First-principles data

A neutral vacant strontium site (Va_Sr) in SnSr₂O₄ [Pbam, No. 55] (28-atom simulation cell, with respect to the elemental phases) was studied in DFT-HSE06 (remark: doubtful: it includes the strain energy of another functional's geometry), where its energy of formation equals 9.2 eV.
Within GAM, a neutral vacant gallium site (Va_Ga) in GaCuPdIr [F4̄3m, No. 216] (32-atom simulation cell, with respect to the elemental phases) is found to have an energy of formation of 4.6 eV.
Within rev-vdW-DF2, a neutral vacant tantalum site (Va_Ta) (4-fold site) in T2-Ta₅B₂Si [I4/mcm, No. 140] (32-atom simulation cell, with respect to the elemental phases) (remark: doubtful: it includes the strain energy of another functional's geometry) is found to have an energy of formation of 2.9 eV.
A neutral Co-on-Ag antisite in CoAgCu6 [P4/mmm] (32-atom cell, from the pure elements) was studied in DFT-PBEsol, where its energy of formation equals 0.6 eV.